{"formula": "Ta6CN2", "sg": "#162", "xc": "r2SCAN+rVV10", "heat of formation [eV per atom]": -0.90}
{"formula": "KInO2", "sg": "R-3m", "xc": "HSE06", "calculated direct band gap [eV]": 3.95}
{"formula": "wurtzite ZnO", "sg": "P63mc", "xc": "r2SCAN", "heat of formation [eV per atom]": -1.64, "measured": "formation enthalpy -348 kJ/mol (zincite, 298 K)"}
{"formula": "Pna21 MgGeN2(010) on Cm AlGa3N4(010) [wurtzite (11-20)]", "xc": "r2SCAN+rVV10 with HSE06 band edges", "valence band discontinuity ΔEv (positive if higher in MgGeN2) [eV]": -0.486, "conduction band discontinuity ΔEc (positive if higher in MgGeN2) [eV]": -0.0531}